* H interstitial in amorphous In-Si-O (In:Si = 5:1), number of atoms: 155, sample index: 5: HSE06 + transition-state theory with r2SCAN prefactors (remark: a learned potential made the glass; the activation energy is too high, to judge by measurements on In-Ga-Zn oxides) Ea(D) of the defect (q = +1, 100–400 °C) 1.16 eV, log10 D0 (cm²/s), q = +1, 100–400 °C -1.3
* oxygen vacancy in amorphous Ga2O3, number of atoms: 180, sample index: 1: HSE06 (relaxed in HSE06) + transition-state theory with r2SCAN prefactors (remark: a learned potential made the glass; not checked against measurements) Ea(D) of the defect (q = +2, 100–400 °C) 2.05 eV, log10 D0 (cm²/s), q = +2, 100–400 °C -0.3